DFT results

optB88-vdW on rev-vdW-DF2 geometries run on bare Mo(110) surface, ordered monolayer of the thiol C6HF5S (R-SH → RS* + ½ H2, R = pentafluorophenyl), 2.86 molecules per nm², 1 per cell (remark: not checked against measurements; a packing with broken molecules is lower, so the layer may not last) finished: grafting energy per molecule from the vapour onto the ungrafted surface (favourable when negative) = -2.70 eV
rev-vdW-DF2 run on reaction Co(tmeda)Cl2* + O* → Co(CH3N(CH3)CH2CHN(CH3)CH3)Cl2* + OH* on Co(0001), tmeda: tetramethylethylenediamine (remark: the barrier may be far too high, as the path may not begin at the reactant's lowest pose; further bonds break past the saddle) finished: C-H bond length in the transition state (breaking bond) = 1.75 Å, H···O distance in the TS geometry (bond making) = 1.07 Å, abs(ν_imag) at the TS, rigid slab = 587 1/cm, net QTAIM charge on the adsorbate in the transition state = -1.18 e, zero-point energy correction to the forward activation energy = -0.26 eV
r2SCAN ΔSCF on r2SCAN+rVV10 geometries run on AlN(0001) with 0.75 F per top-layer Al atom, Al atom (bonded to 3 C, and to F of the surface) of intact adsorbed AlMe3, coverage 1.00 per nm² (remark: its lab check passed, but had no case like this; the slab has an unscreened polarization field; the slab's own field lowers the top's lines by roughly 0.55 eV against the substrate's; its calibration, in a metal, may not carry over; a bond of the surface opens) finished: Al 2p3/2 core ionization energy (relative to the vacuum level of the surface with no adsorbate, calibrated using one experimental peak) = 80.80 eV
hybrid DFT (HSE06) run on theta-Al2O3 [C2/m], Ga on Al's site next to a vacancy of Al, charge -2, spin 1/2, on the Al site with 4 O at a mean 1.77 Å and the Al site with 4 O at a mean 1.77 Å, about C1 symmetry, nucleus: O with 4 Al at 1.80 to 2.07 Å, 2.62 Å from the atom with the most spin finished: ¹⁷O HFC principal value A_ii (lowest in magnitude) = -0.88 MHz, intermediate-magnitude principal value of the ¹⁷O hyperfine tensor = -0.93 MHz, ¹⁷O HFC principal value A_ii (greatest in magnitude) = -18.0 MHz, core-polarization contribution to the ¹⁷O isotropic hyperfine coupling constant = 4.38 MHz